{"compound": "C1 Ge3", "space_group": "C2/m, no. 12", "method": "PBE", "remark": "doubtful: it includes the strain energy of another functional's geometry", "energy of formation [eV/atom]": 0.5}
{"compound": "B1 InN", "method": "PBE", "energy of formation [eV/atom]": 0.3, "observed": "InN (P63mc): formation enthalpy = -4.8 kcal/mol (298 K)"}
{"compound": "Ca1 O6 Pb2 Sr1", "space_group": "Imm2, no. 44", "method": "PBE", "remark": "doubtful: it includes the strain energy of another functional's geometry", "energy of formation [eV/atom]": -1.7}
{"compound": "B2 Mn5 Si1", "space_group": "I4/mcm, no. 140", "method": "PET-OMat-S (machine-learned potential)", "energy of formation [eV/atom]": -0.5}
{"compound": "C1 N2 Ta2 Ti1", "space_group": "Amm2, no. 38", "method": "PBE", "energy of formation [eV/atom]": -0.9}
{"compound": "L12 FeCu3", "method": "MACE-MPA-0 (machine-learned potential)", "remark": "not the ground state", "energy of formation [eV/atom]": 0.2}
{"compound": "Bi1 P1 Pb1 Zn2", "space_group": "P4mm, no. 99", "method": "PBE", "energy of formation [eV/atom]": 0.1}
{"compound": "Ag1 Bi1 O2", "space_group": "P4mm, no. 99", "method": "PBE+D3(BJ)", "energy of formation [eV/atom]": -0.6}
{"compound": "Ba2 O6 Sn1 Zr1", "space_group": "Fm-3m, no. 225", "method": "PBEsol", "energy of formation [eV/atom]": -2.9}
{"compound": "Hf2 O9 Sn1 Sr3", "space_group": "P4/mmm, no. 123", "method": "SevenNet-l3i5 (machine-learned potential)", "energy of formation [eV/atom]": -3.0}
{"compound": "Ba2 O9 Sr1 Ti3", "space_group": "Pmm2, no. 25", "method": "r2SCAN", "energy of formation [eV/atom]": -3.4}
{"compound": "Si4 Ti2 V1 Zr1", "space_group": "Pmmm, no. 47", "method": "revPBE", "remark": "doubtful: it includes the strain energy of another functional's geometry", "energy of formation [eV/atom]": -0.4}
{"compound": "Al1 O4 Ta1", "space_group": "Cmmm, no. 65", "method": "PBE", "energy of formation [eV/atom]": -2.9}
{"compound": "Pd2GeSi", "space_group": "Pmn21", "method": "PBEsol", "energy of formation [eV/atom]": -0.6}
{"compound": "Hf1 S4 Zr1", "space_group": "C2/m, no. 12", "method": "rev-vdW-DF2", "energy of formation [eV/atom]": -1.7}
{"compound": "Ag2 Cd1 Sn1", "space_group": "F-43m, no. 216", "method": "PBEsol", "energy of formation [eV/atom]": 0.1}
{"compound": "F4 K1 Na1 Ni1", "space_group": "Fmm2, no. 42", "method": "PBEsol", "remark": "doubtful: it includes the strain energy of another functional's geometry", "energy of formation [eV/atom]": -2.3}
{"compound": "Al4 Cu1 Pt3", "space_group": "R3, no. 146", "method": "LDA", "energy of formation [eV/atom]": -0.9}
{"compound": "As2 Cl2 Ge1 Si1", "space_group": "C2, no. 5", "method": "LDA", "energy of formation [eV/atom]": -0.2}
{"compound": "GeSi5C6", "space_group": "P3m1", "method": "optB86b-vdW", "remark": "doubtful: it includes the strain energy of another functional's geometry", "energy of formation [eV/atom]": -0.2}
{"compound": "Mo2 S8 Ti1 V1", "space_group": "P-6m2, no. 187", "method": "SevenNet-l3i5 (machine-learned potential)", "remark": "doubtful: it includes the strain energy of another functional's geometry", "energy of formation [eV/atom]": -0.9}
{"compound": "Al2 Lu1 O6 Sc1", "space_group": "I-42m, no. 121", "method": "PBE", "remark": "doubtful: it includes the strain energy of another functional's geometry", "energy of formation [eV/atom]": -3.1}
{"compound": "Cd1 Mn1 S2", "space_group": "P-3m1, no. 164", "method": "PBEsol", "remark": "not the ground state", "energy of formation [eV/atom]": -0.4}
{"compound": "CdPb2Te3", "space_group": "P-3m1", "method": "r2SCAN", "energy of formation [eV/atom]": -0.5}